First-principles data

r2SCAN meta-GGA predicts that a Zr_Al-Zr_Al pair in corundum (aluminum oxide) (lowest-energy structure taken separately for each charge) (remark: the supercell may bias an open shell's anisotropy; not checked against measurements) has a slope of the formation energy with tensile biaxial strain in the (001) plane (charge +1, Fermi level at the valence band top) of -593 meV/% and a slope of the formation energy with tensile strain under uniaxial stress along [100] (charge +1, Fermi level at the valence band top) of -209 meV/%.
r2SCAN meta-GGA predicts that a Zn atom (bonded to 4 O; 2.45 Å from the defect) at an O vacancy with one H 4.3 Å away (charge +1; as H on metal; the missing O was bonded to 3 Ga and 1 Zn; the metals nearest to the vacant site are Ga at 2.1 Å, Zn at 2.2 Å, Ga at 2.4 Å, Ga at 2.5 Å and Ga at 3.1 Å) in underdense amorphous InGaZnO4 of density 5.53 g/cm³ (remark: not checked against measurements; a learned potential made the glass; the structure isn't a minimum in HSE06; without the cell's charged background, about 0.2 eV higher per unit of positive charge; with the core hole its sign may differ) has an initial-state Zn 1s binding-energy shift (relative to its element's mean in the defect-free film) of 0.01 eV and an initial-state Zn 1s binding-energy shift (relative to the same atom without the defect) of 0.13 eV.
r2SCAN + T-matrix and Boltzmann transport predicts that As on N's site in wurtzite InN (P63mc) (neutral, 1e20 defects/cm³, averaged over directions) (remark: this method missed its lab check) has a reduction of the lattice thermal conductivity at 300 K of 52 % and an added thermal resistivity at 300 K of 9.1 m K/kW.
r2SCAN+rVV10 on rev-vdW-DF2 geometries predicts that an ordered monolayer of the carboxylic acid C5H10O2 (R-COOH → RCOO* + ½ H2, R = butyl) on uncoated W2N(001) in the tetragonal β-Mo2N structure type (Γ = 5.46 molecules nm⁻², 1/cell) (remark: not checked against measurements) has a work function of the uncoated surface of 3.92 eV.